alpha-quartz SiO2 [P3221], vacancy of Si, charge -1, spin 1/2, about C1 symmetry, nucleus: O with 1 O at 1.44 Å and 1 Si at 1.64 Å, 2.62 Å from the atom with the most spin by PBEsol on HSE06 geometries (remark: this charge is never the stable one) -> Fermi contact hyperfine coupling a_iso of ¹⁷O -25.5 MHz, oxygen-17 anisotropic hyperfine constant b, defined by A∥ = a + 2b -22.9 MHz, nuclear quadrupole coupling constant of ¹⁷O -14.7 MHz, N↑ − N↓ in the atom's Voronoi cell 0.132 electrons